DFT results

Task: estimate the r²SCAN result for Ti2Al3 (P4/m).
Answer: EFG V_zz (Ti) -2.60 ×10²¹ V/m², η_Q(Ti) 0.97, magnitude of e²qQ/h at the Ti site 15.5 MHz and frequency of the uppermost Ti NQR line 2.99 MHz